Crystal, Space group, Case, Method, Remark, Result, measured
In3P2As, P3m1, -0.5% biaxial strain parallel to (0001), r²SCAN, -, a 4.201 Å; c lattice constant 10.38 Å; mass density 5.038 g cm⁻³; avg. NN distance r_NN 2.567 Å; shortest bond length from In to its first coordination sphere 2.555 Å; largest In–ligand distance in the first coordination shell 2.637 Å, -
ordered Sr0.5Ca0.5TiO3, P4mm, +2.4% biaxial strain parallel to (001), rigid-ion Morse (force field), doubtful, energy difference ΔE with respect to the unstrained lattice 11.03 meV atom⁻¹; average of the two in-plane principal stresses (tension taken as positive) 6.023 GPa, -
Mg3Sb2As2P2, Cmm2, -, vdW-DF-cx, -, density of electronic states g(E) within roughly 0.2 eV on either side of the Fermi level 0.233 states/eV per atom, -
hcp thulium, -, -1% uniaxial deformation along [11-20], PBE, -, density of electronic states g(E) within roughly 0.2 eV on either side of the Fermi level 11.09 states/eV per atom; average v_F 0.342 10⁵ m/s; electron spin polarization in an energy window around E_F -91.27 %; maximum local spin moment 1.210 μ_B, "unstrained Tm (hexagonal, P63/mmc): ordered moment 7 μB (for Tm, neutron diffraction)"